Calculated properties

SnHgS$_2$ (space group No. 164) by HSE06 hybrid DFT => calculated band gap 0.4 eV
Zr2IClBr4 (space group Cm), Cm order with 67% unlike pairs by vdW-DF-cx (remark: doubtful: the result may owe much to the strain of another method's geometry) => calculated band gap 0.2 eV
Ti$_3$MoSi$_4$ (space group No. 6) by LAK (remark: doubtful: it includes the strain energy of another functional's geometry) => energy of formation -0.6 eV/atom
K$_2$TiBr$_4$I$_2$ (space group No. 12) by DFT (PBEsol) => volume 33 Å³/atom
GeS$_2$ (germanium disulfide) (space group No. 122), +2% (100) biaxial strain, out-of-plane dimension fixed by GLLB-SC (remark: doubtful) => mean electron mass 0.64 m_e
LaNiO$_6$Br (space group No. 149) by r2SCAN meta-GGA (remark: not the ground state; doubtful: two programs disagree under PBEsol) => Poisson's ratio (Hill average) 0.332, longitudinal speed of sound in a polycrystal 6.233 km/s, transverse speed of sound in a polycrystal 3.129 km/s, elastic Debye temperature 448.4 K
Mn2Co2Al7 (space group C2/m), -1% biaxial strain in the (001) plane by PBEsol+DMFT => largest lasting moment of a d shell in the paramagnet 1.523 μB, largest instantaneous moment of a d shell 2.362 μB, mass enhancement of the quasiparticles 2.710
ordered Al$_{0.5}$Ga$_{0.5}$Te (space group No. 129), -1% (001) biaxial strain by HSE06 hybrid DFT => calculated band gap 0.0 eV